Compound, Symmetry, System, Method, Work function Φ [eV]
(11-20)-oriented rhombohedral BaIr2PdGa4 surface, R-3m, 6.4 Å film, PBEsol, 3.9